DFT results

compound, symmetry, case, experiment, method, computed bandgap energy [eV]
HfSeTe, "P3m1, no. 156", +2.4% uniaxial strain along [11-20], -, DFT (LDA), 0.00
ScRh2PtB, "P4/mmm, no. 123", -, -, DFT-PBEsol, 0.00
SrSiF6, "R-3, no. 148", on the lattice of CaSiF6, -, hybrid DFT (HSE06), 9.95
WTaRh6, "P-6m2, no. 187", -, -, DFT (r2SCAN), 0.00
Tl2ZrF6, "P-3m1, no. 164", -, -, TPSSh, 5.74
MoPtCu, "P-6m2, no. 187", -, -, hybrid DFT (HSE06), 0.00
BiInSb2S6, "Cm, no. 8", -, -, HSE06+D3(BJ), 1.28
Sc4SbTe4, "C2/m, no. 12", -, -, HSE03, 0.00
Hf2W3, "R-3m, no. 166", -, -, OFR2, 0.00
MgIrZn, Amm2, -, -, hybrid DFT (HSE06), 0.00
AgSc2AsSe2, I-4m2, +2% uniaxial strain along [100], -, DFT (r2SCAN), 1.28
ilmenite CdSnO3, -, -, band gap 3.07 eV (ilmenite), hybrid DFT (HSE06), 2.79